H-covered Si₀.₅Ge₀.₅(100)(2×1) (two H per dimer, one on each atom), recoil ejection of GeH from the surface, kick along the outward normal to the group GeH as a whole, which has 1 Ge-Ge and 2 Ge-Si bonds to the surface and whose Ge lies 1.46 Å below the highest atom, 1.22 nm² cell at 0 K, one trajectory after a recoil of 9.53 eV by r2SCAN molecular dynamics => net rise of the GeH over the first 112.58 fs 3.51 Å, net rise of the GeH over the first 140.42 fs 4.01 Å, net rise of the GeH over the first 174.02 fs 4.51 Å